{"formula": "SrB2C2", "sg": "I4/mcm", "case": "temperature: 300", "xc": "Boltzmann equation in PET-MAD (on a structure that the potential relaxed and DFT didn't)", "Tr(κ_L)/3 at 300 K (BTE, ML interatomic potential) [W/mK]": 31.90, "average isotopically pure lattice thermal conductivity at 300 K (BTE, machine-learning potential) [W/mK]": 35.00, "phonon ⟨Γ/ω⟩ at 300 K (MLIP, BTE) [%]": 0.9, "MFP below which phonons contribute 50% of κ_lat at 300 K (ML potential, BTE) [nm]": 28.2}
{"formula": "CaLi₄Sn₄Te₇", "sg": "P2₁/m", "xc": "r²SCAN", "magnetic moment per atom [μB per atom]": 0.00}
{"formula": "Ca₂N", "sg": "I4₁/amd", "xc": "r²SCAN", "magnetic moment per atom [μB per atom]": 0.27}
{"formula": "PtGaAl", "sg": "P42/mmc", "xc": "r2SCAN, for the best-conducting or the mean polarisation", "E_pl of the lowest plasmon mode (best-conducting or average polarization) [eV]": 16.77}
{"formula": "B₂F₇Na", "sg": "P1", "xc": "r2SCAN+rVV10", "density [g/cm³]": 2.50, "cohesive energy E_c [eV per atom]": 5.12}
{"formula": "Ge₃Hg₃O₁₇Si₅", "sg": "C2", "xc": "r²SCAN", "magnetic moment per atom [μB per atom]": 0.00}
{"formula": "Ca₂H₂Sn", "sg": "I4/mmm", "xc": "r²SCAN", "cell volume per atom [Å3/atom]": 19.0}
{"formula": "ScTe₄", "sg": "P4/mcc", "xc": "anisotropic Eliashberg theory in PBEsol", "anisotropic Eliashberg T_c [K]": 0.3}